Crystal, Symmetry, System, Theory, Remark, Result
TaMoVCrC2, Pm, 1 + 1 superlattice, AM05, doubtful: it includes the strain energy of another functional's geometry, formation energy -0.34 eV/atom
MnFeCo2Si2, No. 14, superlattice with 2/2 periodicity, DFT (r2SCAN), -, volume 11.6 Å³/atom